Calculated properties

When a (100)-oriented monoclinic Sc5GeSe5 surface (space group C2/m) (11.4 Å thick film) is calculated with r²SCAN, the mean distance to the nearest neighbour is 2.649 Å, the distance between the film's outermost nuclei is 10.01 Å and the shortest distance between two atoms is 2.563 Å.
When a (101)-oriented tetragonal CaLaCo4P4 surface (space group P4/mmm) (7.1 Å thick film) is calculated with r²SCAN, the mean distance to the nearest neighbour is 2.312 Å, the distance between the film's outermost nuclei is 6.110 Å and the shortest distance between two atoms is 2.105 Å.
When a (010)-oriented monoclinic Ba2CoN2 surface (space group C2/m) (11.2 Å thick film) is calculated with GGA-PBEsol, the mean distance to the nearest neighbour is 2.113 Å, the distance between the film's outermost nuclei is 8.496 Å and the shortest distance between two atoms is 1.784 Å.
We ran r²SCAN on a (100)-oriented tetragonal Ti4Fe surface (space group I4/m) (3.5 Å thick film) and found that its mean distance to the nearest neighbour is 2.440 Å, its distance between the film's outermost nuclei is 2.299 Å and its shortest distance between two atoms is 2.390 Å.